First-principles data

A neutral rhodium-on-hafnium antisite defect (RhHf) in HfRh2Zn (Fm-3m) (32-atom cell, chemical potentials of the pure elements) was studied in GAM (remark: doubtful: it includes the strain energy of another functional's geometry), where its energy of formation equals 2.36 eV. Within r²SCAN, Ge5SSe3Te (R3m) is found to have a V/N of 24.0 A^3/atom. Within MACE-MPA-0 (machine-learned potential), Y8ON5 (Cmmm) is found to have a Hill shear modulus of 84.55 GPa, an aggregate Young's modulus Y (VRH) of 204.3 GPa, a maximum zone-centre phonon frequency ω_max of the modelled cell of 477.3 cm-1, a mixing enthalpy with respect to I4/mmm Y4N3 and I4/mmm Y4O3 of -15.83 meV atom⁻¹, a Poisson's ratio from the Hill-averaged bulk and shear moduli of 0.208 and an aggregate compressional wave velocity V_P of 6.410 km s⁻¹. Within r²SCAN, CoNiSi4 (Pmmn) is found to have a near-Fermi-level density of states (DOS, window half-width ≈ 0.4 eV) of 0.177 states/eV per atom. Within GGA-PBEsol, Pt7Ag5(001) surface (C2/m) (slab thickness = 20.6 Å) is found to have a WF of 5.40 eV. YRuIrSi2 (I-4m2) was studied in MACE-MPA-0 (machine-learned potential), where its bulk modulus B equals 159 GPa. Within r²SCAN, L12 ZrPt3(111) surface (slab thickness = 9.2 Å) is found to have a surface energy γ of 1.89 J m-2. Within GGA-PBEsol, SrPb2Zr3F18 (Immm) is found to have a mixing enthalpy with respect to Fm-3m SrZrF6 and Fm-3m PbZrF6 of 0.142 meV atom⁻¹. Within GGA-PBEsol, a neutral tin-site vacancy (VSn) (site 1 of 2) in Sn2F3Cl (P213) (24-atom cell, chemical potentials of the pure elements) is found to have an energy of formation of 2.27 eV. Within HSE12s, ScInSnF6 (P3) is found to have a computed E_g^dir of 4.308 eV. ScFe2Pt9 (P4/mmm) was studied in r2SCAN+rVV10 (remark: not the ground state), where its ΔH_f equals -0.56 eV atom⁻¹. Within GGA-PBEsol, the (100) surface of ZrIr2In (I4/mmm) (6.4 Å film) is found to have a surface energy γ of 2.14 J m-2. Ba2Ca3Ag2(110) surface (C2/m) (slab thickness = 8.4 Å) was studied in HSE06, where its near-Fermi-level density of states (DOS, window half-width ≈ 0.2 eV) equals 0.826 states/eV per atom. PtNi4Cu4 (I4/mmm) was studied in r²SCAN, where its C44 equals 116.1 GPa, its Poisson's ratio from the Hill-averaged bulk and shear moduli equals 0.337, its aggregate compressional wave velocity V_P equals 5.231 km s⁻¹, its transverse sound velocity v_t of the polycrystalline aggregate equals 2.593 km s⁻¹ and its θ_D from elastic constants equals 384.8 K. Pd5Ni2 (I4/mmm) was studied in SevenNet-0 (machine-learned potential), where its V/N equals 14.1 A^3/atom. Os4Sb4TeS3 (P1) was studied in GGA-PBEsol, where its harmonic average of the effective mass of holes over crystal directions equals 0.896 m0 and its mixing enthalpy with respect to P21/c OsSbTe and P21/c OsSbS equals 49.76 meV atom⁻¹. Within vdW-DF3-opt2, a hafnium dopant on a zirconium site (HfZr) (next to 4 Al, 4 Pd and 4 Zr) in Zr3Pd2Al (P4/mmm) (substitution level 1/12) is found to have a near-Fermi-level density of states (DOS, window half-width ≈ 0.4 eV) of 0.898 states/eV per atom. La9Ga4 (I4/m) was studied in r²SCAN, where its ΔH_f equals -0.46 eV atom⁻¹. Within r²SCAN, an antimony dopant on a platinum site (SbPt) in a sheet of PtSe4 (substitution level 1/4) is found to have a WF of 5.01 eV. Within SCAN+rVV10, MgTi(101) surface (P4/nmm) (slab thickness = 10.9 Å) (remark: doubtful: it includes the strain energy of another functional's geometry) is found to have a surface energy γ of 1.56 J m-2. A palladium dopant on an iridium site (PdIr) in L12 TaIr3 (Pm-3m) (substitution level 1/24) was studied in r2SCAN+SOC, where its near-Fermi-level density of states (DOS, window half-width ≈ 0.4 eV) equals 0.368 states/eV per atom. A neutral Pd interstitial in LaYPd5Ga2 (P4/mmm) (36-atom cell, from the pure elements) was studied in r²SCAN, where its energy of formation equals 0.69 eV. A neutral selenium-site vacancy (VSe) (site 2 of 2) in ScSe (P63/mmc) (scandium-rich, 32 atoms/cell) was studied in r²SCAN, where its energy of formation equals 0.93 eV. Within GGA-PBEsol, a scandium dopant on a barium site (ScBa) in Ba2Nb5O9 (P4/mmm) (substitution level 1/4) is found to have an energy of substitution of 2.43 eV. A boron dopant on a beryllium site (BBe) in BeCd2SeTe2 (I-4m2) (substitution level 1/5) was studied in r²SCAN, where its a equals 4.261 Å, its c-axis length equals 18.89 Å, its ⟨d_NN⟩ (dopant site, 4-fold coordination) equals 2.412 Å and its change in cell volume per atom equals -0.206 %. Sn5S6 (C2/m) was studied in SOGGA, where its computed electronic band gap equals 0.28 eV. A boron dopant on a carbon site (BC) (site 3 of 3) in Zr8C4O3 (C2/m) (substitution level 1/8) was studied in HSE12s+SOC, where its near-Fermi-level density of states (DOS, window half-width ≈ 0.4 eV) equals 0.270 states/eV per atom. A neutral phosphorus-site vacancy (VP) in Al4PAs3 (Pm) (32-atom supercell) was studied in DD-RSH-CAM, where its computed widest DOS gap near the Fermi level E_F equals 1.080 eV and its computed occupied-unoccupied gap equals 0.000 eV. A neutral nitrogen-site vacancy (VN) (site 1 of 2) in Zr5C2N3 (I4/mmm) (50-atom cell, chemical potentials of the pure elements) was studied in PET-OMat-S (machine-learned potential), where its energy of formation equals 3.46 eV. Ti4C3Sb (C2/m) was studied in r²SCAN, where its V/N equals 12.6 A^3/atom. FeIr2Pt(100) surface (I-4m2) (slab thickness = 7.6 Å) was studied in MS-PBEl, where its net magnetic moment μ equals 0.92 Bohr magnetons per atom. A neutral Mo-on-W antisite (site 3 of 3) in WMo (Amm2) (36-atom cell) was studied in WC, where its near-Fermi-level density of states (DOS, window half-width ≈ 0.4 eV) equals 0.602 states/eV per atom.